HSE06 gives interstitial As in B4C (Cm) a distance between As and its nearest neighbor B in the -1 charge state of 1.88 Å and a distance between As and its nearest neighbor B in the -3 charge state of 1.91 Å.